Calculated properties

## Cl_O in W(110)/m-HfO2(010)/W(110) (O excess of 5.6 nm⁻²), 2.1 Å from the electrode's outer plane at interface 1, at a site bonded to 2 Hf + 2 W, 9.4×10¹³ per cm²
PBEsol results
remark: one site in one model; the defect moves or rebonds away from this site; includes another atom's leaving its site; includes a wider rearrangement of the stack; only its sign was checked against measurements
change in electron barrier height, ΔΦ_B,n (positive = higher EWF): -0.20 eV

## interstitial oxygen in an m-HfO2(010) stack contacted on both sides by TiN(001) electrodes, with an O excess of 7.5 nm⁻², in the electrode's outer plane at interface 2, 9.4×10¹³ per cm²
LAK results
remark: one site in one model; the defect moves or rebonds away from this site; includes a wider rearrangement of the stack; only its sign was checked against measurements
change in electron barrier height, ΔΦ_B,n (positive = higher EWF): -0.01 eV

## Al_Zr in a stack of (010)-oriented m-ZrO2 between (001)-oriented TiN electrodes with an O excess of 5.5 nm⁻², 3.4 Å from the electrode's outer plane at interface 1, in the monoclinic ZrO2, at a site bonded to 7 O, 9.2×10¹³ per cm²
HSE06 results
remark: one site in one model; the defect moves or rebonds away from this site; includes a wider rearrangement of the stack; only its sign was checked against measurements
change in electron barrier height, ΔΦ_B,n (positive = higher EWF): 0.03 eV